{"formula": "KAg3Br4", "sg": "Pm-3m", "xc": "DFT (PBE)", "remark": "doubtful: the cell and its end members may not have kept one structure", "formation energy referenced to the Fm-3m phases of AgBr and KBr [meV atom⁻¹]": 63.08}